First-principles data

Calculations on NH2NH adsorbed on Rh(211) precovered with 1.7 (MeCp) per nm² (1.78 nm² cell) with rev-vdW-DF2 (remark: the layer has a lower arrangement that the search missed) yield a minimum adsorbate–surface N–Rh distance of 2.05 Å, a nitrogen–hydrogen bond length in the adsorbate of 1.03 Å and an internal N-N bond length of the adsorbate of 1.43 Å.